Simulation summary

Within optB86b-vdW, Ge<sub>2</sub>W (#139) is found to have a mean atomic volume of 15.2 A^3/atom.

Within PBEsol, Cd2ZnO3 (P-3m1) is found to have a mean atomic volume of 11.9 A^3/atom.

Au<sub>3</sub>BiCu<sub>2</sub>In<sub>2</sub>Sn (#156) was studied in PBE, where its mean atomic volume equals 23.0 A^3/atom.

Al<sub>2</sub>As<sub>2</sub>Ga<sub>2</sub>NP (#8) was studied in GFN1-xTB (tight binding), where its mean atomic volume equals 19.4 A^3/atom.

L10 CuNi was studied in MACE-MPA-0 (machine-learned potential), where its mean atomic volume equals 11.5 A^3/atom.

Within PBEsol, CsRb3Au7Sn2 (R3m) is found to have a mean atomic volume of 30.0 A^3/atom.

Within GFN1-xTB (tight binding), Si5C3SnGe (Cm) is found to have a mean atomic volume of 15.6 A^3/atom.

In3SbP2 (I-4m2) was studied in PET-OMat-S (machine-learned potential), where its mean atomic volume equals 29.6 A^3/atom.